DFT results

Compound & Space group & Case & Functional & Result \\
\hline
ScTi3 & Pmmn & (001) surface, 5.2 Å film & DFT-PBEsol & density of states within about 0.2 eV of the Fermi energy 2.133 states/eV per atom \\
Ir5CoAl4 & - & (110) film, about 8 Å thick, with Ni for the outermost Co & DFT-PBEsol & density of states within about 0.2 eV of the Fermi energy 0.722 states/eV per atom; spin polarization P close to the Fermi level -14.83 %; maximum site-projected spin moment 1.940 μ_B \\
Sr2Ti2Bi2OF2 & I4/mmm & - & r²SCAN+SOC & density of states within about 0.2 eV of the Fermi energy 0.371 states/eV per atom \\
rock-salt GaTe & - & - & SCAN & density of states within about 0.2 eV of the Fermi energy 0.389 states/eV per atom; ⟨vF⟩ 11.79 10⁵ m/s \\